compound & system & theory & remark & binding energy (positive if bound) relative to interstitial H 5.2 Å into the amorphous Al2O3 (Fermi level at mid-gap of amorphous InGaZnO4) [eV] \\
\hline
Al-site Si with added H close to the a-Al$_2$O$_3$/a-InGaZnO$_4$ interface & 0.9 Å into the a-Al$_2$O$_3$ from interface 1 & DFT-HSE06 & one site in one model; the passivant doesn't stay bonded at the defect; binding against interstitial H probably comes from the glass's unlike sites, not an attraction; not checked against measurements & 0.38 \\